First-principles data

## NbV3O10 [P1]
LDA+U results
remark: doubtful: it includes the strain energy of another functional's geometry
energy of mixing from Nb2O5 and V2O5 in the C2/m structure: 13.93 meV/atom